Simulation summary

Formula & Symmetry & System & Method & Remark & Result \\
\hline
diamond cubic Si & - & tin–nitrogen defect pair (Sn_Si–N_i), charge -1, Cs symmetry, local vibrational mode: the 2nd highest of 3 & HSE06 at r²SCAN's lattice & - & harmonic wavenumber for a supercell of 64 lattice sites with single-k-point sampling 756 1/cm \\
α-quartz SiO2 & - & phosphorus–hydrogen defect pair (P_Si–H_i), charge 0, C1 symmetry, local vibrational mode: the 3rd highest of 6, a bend or wag of H across its bond to P & PBEsol at r²SCAN's lattice & may lie within the host's longitudinal optical band & harmonic wavenumber 1182 1/cm \\
zinc-blende InP & - & copper substitutional on indium (Cu_In), charge -2, no free-carrier scattering & r²SCAN + T-matrix and Boltzmann transport & this method missed its lab check on dopants that give free carriers; the defect's scattering is probably a little low; the change in the bonds probably reaches beyond the atoms calculated & lattice thermal conductivity (LTC) with 1 × 10^17 defects/cm^3 at T = 300 K 64.2 W/m-K; lattice thermal conductivity (LTC) with 1 × 10^18 defects/cm^3 at T = 300 K 63.6 W/m-K; phonon thermal conductivity at 300 K and a defect density of 1 × 10¹⁹ cm⁻³ 58.8 W/m-K; lattice thermal conductivity (LTC) with 1 × 10^20 defects/cm^3 at T = 300 K 39.2 W/m-K; lattice thermal conductivity at 300 K for a defect concentration of 1 × 10²¹ cm⁻³ 18.1 W/m-K \\
Si-Si scission by NH2O⁻(aq) (Si model cluster: Si(OH)3-SiH3) & - & 3 further explicit waters, etchant at 1 mol/L, associative path & LC-ωPBE-D3(BJ)/SMD//B3LYP-D4 & this method missed its lab check & ΔG(separated reactants → product complex) at 25 °C -105.7 kJ/mol \\
substitutional P on Sc sites at the Al3Sc(111)/TaN(0001) interface (WC-type TaN, N-terminated) & - & substituting on the most compressed Sc site, one solute atom per 0.87 nm², matched at 1:4 surface cells, rotated by 0°, TaN strained by -1.6% and -1.6% & r²SCAN & not checked against measurements; an idealized interface, with no sites tried inside the TaN & energy change on moving the solute from a substitutional site in bulk Al3Sc to the segregation site -0.14 eV \\
Zr & P63/mmc, #194 & copper diffusion via vacancies, on Zr's site, paired with a vacancy of Zr & RPBE on r²SCAN geometries & not checked against measurements & barrier to migration parallel to the (001) plane 0.73 eV; upper limit on the migration energy for diffusion in all three dimensions 0.81 eV; highest transition-state energy among the impurity hops, referenced to the ground-state impurity–vacancy complex 0.73 eV; solute–vacancy binding energy (positive = attractive) 0.06 eV \\
amorphous Al2O3 between W(110) electrodes with 6.2 more O per nm² & - & O atom (bonded to 3 W at 2.04 to 2.20 Å; 1.3 Å outside the electrode's outer plane) in a stack & r²SCAN ΔSCF & atoms' shifts narrowly missed their lab check; one small model of the interface; the stack has a lower, rebuilt form; the oxide's binding energies are probably too high & O 1s core-level binding energy referenced to EF and calibrated against one experimental peak 530.74 eV \\
elementary step MoO(NH)(OH)* → MoO(H2O)N* on β-Mo2N(001) with Mo/N termination & - & - & r²SCAN+rVV10//rev-vdW-DF2 & the same calculation in rev-vdW-DF2 missed its lab check & intrinsic activation energy of the surface step, from the adsorbed reactant 1.65 eV \\
CHCHCHC* dissociation into CHCHC* and CH* on Rh(111) & - & - & rev-vdW-DF2 & not checked against measurements & reaction energy E_rxn, non-interacting separate adsorbates 0.00 eV \\
bare (100) face of TiN & - & MoCl5 adsorbed on a full inhibitor layer of trimethoxy(phenyl)silane (bound by SiPh(OMe)3 → SiC8H11O2* + CH3O*; 1.1 per nm²), 1.78 nm² cell & r²SCAN+rVV10 & not checked against measurements; its electronic state is in doubt & molecular adsorption energy (negative if bound) -7.10 eV \\
a-Al2O3 with a surface OH coverage of 7.2 per nm² & - & reaction CF3COOH → C2O2F3* + H*, 1.11 nm² cell & r²SCAN+rVV10 & not checked against measurements; one patch of a glass that a learned potential made; the slab has a lower form & ΔE, separated reactants → adsorbed products, annealed surface -1.81 eV \\
the gas-phase reaction ZrMeCl3 → ZrMeCl2 + Cl & - & - & a collision-limit estimate on ωB97M(2)//PBE0-D3(BJ) & not checked against measurements & log10 of an upper bound on the high-pressure rate constant in s⁻¹ at 200 °C -37.1; log10 of an upper bound on the high-pressure rate constant in s⁻¹ at 300 °C -27.6; log10 of an upper bound on the high-pressure rate constant in s⁻¹ at 400 °C -20.9 \\